Calculations on monoclinic NeV₂S₄ (C2/m, No. 12) with r²SCAN (remark: the magnetic order is undecided) yield a maximum local magnetic moment of 1.06 μB, a magnetic polarization J of 0.14 T and a magnetic energy difference ΔE = E_other − EFM (lowest-energy other order) of 0.0 meV per magnetic atom. Calculations on MgMnO2 (C2/c) with r²SCAN+U yield a maximum local magnetic moment of 4.20 μB, a magnetic polarization J of 0.00 T and a magnetic energy difference ΔE = E_other − EFM (lowest-energy other order) of -61 meV per magnetic atom. With r²SCAN+U+rVV10, we obtain for rhombohedral Hg₃MnO₂F₆ (R-3m, No. 166) a maximum local magnetic moment of 2.49 μB, a magnetic polarization J of 0.00 T and a magnetic energy difference ΔE = E_other − EFM (lowest-energy other order) of -1 meV per magnetic atom. Calculations on orthorhombic Y₂MnO₄ (Pbam, No. 55) with r²SCAN yield a maximum local magnetic moment of 4.11 μB, a magnetic polarization J of 0.00 T and a magnetic energy difference ΔE = E_other − EFM (lowest-energy other order) of -6 meV per magnetic atom. Calculations on monoclinic MnThI₆ (C2, No. 5) with r²SCAN+U+rVV10 yield a maximum local magnetic moment of 4.63 μB, a magnetic polarization J of 0.00 T and a magnetic energy difference ΔE = E_other − EFM (lowest-energy other order) of -1 meV per magnetic atom. With r²SCAN, we obtain for hexagonal UFeGa (P-62m, No. 189) a maximum local magnetic moment of 2.17 μB, a magnetic polarization J of 0.14 T and an absolute spin polarisation at the Fermi level of 46 %. With r²SCAN+rVV10, we obtain for monoclinic MnCrSi₂N₄ (P2₁, No. 4) a maximum local magnetic moment of 3.82 μB, a magnetic polarization J of 0.00 T and a magnetic energy difference ΔE = E_other − EFM (lowest-energy other order) of -254 meV per magnetic atom. With r²SCAN+rVV10, we obtain for rhombohedral Mg₄NiS₅ (R-3m, No. 166) a maximum local magnetic moment of 1.48 μB, a magnetic polarization J of 0.14 T and a magnetic energy difference ΔE = E_other − EFM (lowest-energy other order) of 0.0 meV per magnetic atom. Calculations on cubic Gd₂Ru₆BC (Fm-3m, No. 225) with r²SCAN yield a maximum local magnetic moment of 7.03 μB, a magnetic polarization J of 1.13 T, an absolute spin polarisation at the Fermi level of 5 % and a magnetic energy difference ΔE = E_other − EFM (lowest-energy other order) of 4 meV per magnetic atom. Calculations on GdTh2Si6 (P6/mmm) with r²SCAN yield a maximum local magnetic moment of 7.08 μB, a magnetic polarization J of 0.00 T, an absolute spin polarisation at the Fermi level of 0.0 % and a magnetic energy difference ΔE = E_other − EFM (lowest-energy other order) of -3 meV per magnetic atom. With GGA-PBE, we obtain for hexagonal Na₂CrO₂F (P6₃mc, No. 186) a maximum local magnetic moment of 2.39 μB, a magnetic polarization J of 0.00 T and a magnetic energy difference ΔE = E_other − EFM (lowest-energy other order) of -35 meV per magnetic atom. With r²SCAN, we obtain for rhombohedral Mn₆Be₇ (R-3m, No. 166) a maximum local magnetic moment of 3.28 μB, a magnetic polarization J of 0.00 T, an absolute spin polarisation at the Fermi level of 0.0 % and a magnetic energy difference ΔE = E_other − EFM (lowest-energy other order) of -210 meV per magnetic atom. With r²SCAN, we obtain for cubic GdAu₃ (Pm-3m, No. 221) a maximum local magnetic moment of 7.07 μB, a magnetic polarization J of 0.00 T, an absolute spin polarisation at the Fermi level of 0.0 % and a magnetic energy difference ΔE = E_other − EFM (lowest-energy other order) of -8 meV per magnetic atom. Calculations on cubic ScCoNiAl (F-43m, No. 216) with r²SCAN (remark: the magnetic order is undecided) yield a maximum local magnetic moment of 1.33 μB, a magnetic polarization J of 0.00 T, an absolute spin polarisation at the Fermi level of 0.0 % and a magnetic energy difference ΔE = E_other − EFM (lowest-energy other order) of -4 meV per magnetic atom. With r²SCAN, we obtain for FeSi (P6/mmm) a maximum local magnetic moment of 1.67 μB, a magnetic polarization J of 0.00 T, an absolute spin polarisation at the Fermi level of 0.0 % and a magnetic energy difference ΔE = E_other − EFM (lowest-energy other order) of -22.2 meV per magnetic atom. In the lab, FeSi (phase not stated) shows a saturation moment per atom of 0.1 μB (5 K, disordered alloy, per Fe atom, magnetisation measurements). With r²SCAN+U, we obtain for tetragonal RbAgFeF₆ (P4/nmm, No. 129) a maximum local magnetic moment of 4.00 μB, a magnetic polarization J of 0.00 T and a magnetic energy difference ΔE = E_other − EFM (lowest-energy other order) of -126 meV per magnetic atom.